First-principles data

We ran r2SCAN with HSE06 band edges on O vacancy in SrGaTaO5 (C2/c) (site 8f at 0.2 0.44 0.91, in the growth that favours it most) (remark: further charges may be stable) and found that its midgap formation energy is 0.13 eV.
When the (110) surface of Gd3GaO6 (Cmc21) (ending in O over Gd, O and Ga) is calculated with r²SCAN, the change in distance of the outermost O atoms from the slab midplane on relaxation is -0.24 angstrom.
We ran r2SCAN with HSE06 band edges on the point defect F_O in Sm(SeO₃)Cl (Pnma) (on the 4c site with fractional coordinates (0.25, 0.25, 0.81)) (remark: further charges may be stable) and found that its emission bandwidth at 300 K for electron capture by a center of charge +1 is 0.86 eV.
When the point defect V_Cu in Cu₂MoSe₄ (P4̄2m) (in the growth limit that most favours this defect) is calculated with r2SCAN+rVV10 with HSE06 band edges, the defect formation energy at the valence band maximum (q = 0) is 1.50 eV and the defect formation energy at the valence band maximum (q = -1) is 1.64 eV.
When the point defect Vac_Mg⁰ in MgV₂O₄ (I4₁/a) (Mg-rich) is calculated with r2SCAN+U, the total moment difference (final − initial) is 0.0 Bohr magnetons.
When the point defect V_Mo⁰ in W₇Mo (Im3̄m) (Mo-rich) is calculated with r²SCAN, the formation energy before geometry optimization is 3.61 eV and the total moment difference (final − initial) is 0.0 Bohr magnetons.
We ran r2SCAN with HSE06 band edges on the point defect Sᵢ in HP2-SiS₂ (in the growth limit that most favours this defect) and found that its midgap formation energy is 1.08 eV.
We ran r²SCAN on the (101̄0) facet of SrCo₂Al₉ (P6/mmm) (outermost layer half a plane of SrAl, subsurface 2 Al) and found that its workfunction is 3.58 eV.
When Mg and V on each other's sites in MgVO3 (Cmcm) (charge: 0) is calculated with r2SCAN+U, the close anti-site pair energy is 3.73 eV.
When the (201) facet of melilite-type Y₂Be₂GeO₇ (outermost layer 2 O, subsurface O) is calculated with r²SCAN, the γ_surf is 1.35 J m-2.
We ran HSE on a nearest-neighbor O_C–B_Si pair in 4H-SiC and found that its (+/0) level relative to the valence band maximum is 2.87 eV and its (+/0) level's depth below the conduction band minimum is 0.27 eV.
We ran HSE on a random alloy of GdAl0.625Ga0.375O3 (Pnma) and found that its calculated Eg is 6.93 eV.